Simulation summary

Within SevenNet-0 (machine-learned potential), ZnPd₄La (No. 65) is found to have a cell volume per atom of 18.6 Å³ per atom.